| Compound | Symmetry | Functional | Density of states N(E) averaged over approximately EF ± 0.4 eV [states/eV per atom] | Modulus of rigidity (Hill average) [GPa] | Aggregate Young's modulus Y (VRH) [GPa] | Elastic stiffness coefficient c11 [GPa] | Elastic stiffness coefficient c12 [GPa] | Elastic stiffness coefficient c13 [GPa] |
|---|---|---|---|---|---|---|---|---|
| tetragonal WMo4Rh5 | P4/mmm | PBEsol | 0.630 | 167.8 | 424.9 | 611.4 | 93.99 | 200.6 |